Computed values

We ran BEEF-vdW on rescaled rev-vdW-DF2 geometries on subsurface interstitial N under the Al/Sc-terminated Al3Sc(111) surface (the most weakly bound atom of an adsorbed layer of 4.6 N atoms/nm² (4 per cell), with the others left on the surface, most stable site 2.15 to 4.3 Å deep) (remark: the same calculation in rev-vdW-DF2 missed its lab check on pure metals) and found that its ΔE relative to on-surface N is 0.65 eV.

When an interstitial nitrogen impurity just beneath the (110) face of molybdenum (N coverage 5.3 atoms/nm² (3 per cell), most weakly bound atom at its most stable subsurface site within 2.15 Å of the surface, the rest staying adsorbed) is calculated with r²SCAN+rVV10 on rescaled rev-vdW-DF2 geometries (remark: the same calculation in rev-vdW-DF2 missed its lab check on pure metals), the ΔE relative to on-surface N is 1.45 eV.

When an interstitial nitrogen impurity just beneath the (0001) face of ruthenium (least tightly bound of 3 adsorbed N per cell (5.2 per nm²), incorporated at its most favorable site 2.15 to 4.3 Å into the slab, with the others kept on the surface) is calculated with r²SCAN+rVV10 on rescaled rev-vdW-DF2 geometries (remark: the same calculation in rev-vdW-DF2 missed its lab check on pure metals), the ΔE relative to on-surface N is 2.28 eV.

We ran RPBE on rescaled rev-vdW-DF2 geometries on atomic nitrogen incorporated interstitially just below the Al-terminated (100) facet of RuAl (N coverage 5.6 atoms/nm² (4 per cell), most weakly bound atom at its most stable subsurface site within 2.15 Å of the surface, the rest staying adsorbed) (remark: the same calculation in rev-vdW-DF2 missed its lab check on pure metals; metastable, as a structure with another adatom moved lies lower) and found that its ΔE relative to on-surface N is 1.52 eV.

When an interstitial N atom beneath the tetragonal MoSi$_2$(112) surface with Si termination (N coverage 4.8 atoms/nm² (4 per cell), most weakly bound atom at its most stable subsurface site within 2.15 Å of the surface, the rest staying adsorbed) is calculated with RPBE on rescaled rev-vdW-DF2 geometries (remark: the same calculation in rev-vdW-DF2 missed its lab check on pure metals), the ΔE relative to on-surface N is 1.69 eV.